Computed values

rock-salt hafnium carbide (#225), P-on-C substitution (P_C), substituted fraction x = 1/16 by PBEsol -> D(E) averaged from about 0.4 eV below to about 0.4 eV above EF 0.156 states/eV per atom
Sc2Nb2BC (#8), S-on-C substitution (S_C) (next to 4 Nb and 2 Sc), substituted fraction x = 1/4 by PBEsol -> D(E) averaged from about 0.4 eV below to about 0.4 eV above EF 0.605 states/eV per atom
molybdenum mononitride (#194), neutral O interstitial defect (O_i), cell size N_atoms = 32 by PBE -> D(E) averaged from about 0.4 eV below to about 0.4 eV above EF 0.362 states/eV per atom
TaWMo (#156) by PBE -> D(E) averaged from about 0.4 eV below to about 0.4 eV above EF 0.502 states/eV per atom
A15 Ta3Sb by PBEsol -> D(E) averaged from about 0.4 eV below to about 0.4 eV above EF 0.457 states/eV per atom
Hf3Ti2MoN6 (Pm), Cl substituting for N (next to 1 Hf, 2 Mo and 3 Ti), 16.7% Cl by r2SCAN -> D(E) averaged from about 0.4 eV below to about 0.4 eV above EF 0.325 states/eV per atom
TiNbO4 (#51), Ru-on-Ti substitution (Ru_Ti), substituted fraction x = 1/4 by PBEsol -> D(E) averaged from about 0.4 eV below to about 0.4 eV above EF 0.252 states/eV per atom
HfWTi2O8 (#35) by PBEsol -> D(E) averaged from about 0.4 eV below to about 0.4 eV above EF 0.417 states/eV per atom, DOS spin polarization near EF 28.39 %, largest on-site spin moment 0.323 Bohr magnetons
ZrMo2 (#141), -0.8% biaxial strain in the (001) plane by PBEsol -> D(E) averaged from about 0.4 eV below to about 0.4 eV above EF 0.624 states/eV per atom
Sn2S3Te (#156), neutral Sn vacancy defect (Vac_Sn) (next to 6 S), cell size N_atoms = 24 by LDA (remark: doubtful: the cell, or its vacuum, may be too small for this result) -> D(E) averaged from about 0.4 eV below to about 0.4 eV above EF 0.305 states/eV per atom
Rh2CdSn (Fm-3m) by PBEsol (remark: doubtful) -> D(E) averaged from about 0.4 eV below to about 0.4 eV above EF 0.472 states/eV per atom
L12 trinickel silicide, neutral Ni vacancy defect (Vac_Ni), cell size N_atoms = 32 by LDA (remark: doubtful) -> D(E) averaged from about 0.4 eV below to about 0.4 eV above EF 0.562 states/eV per atom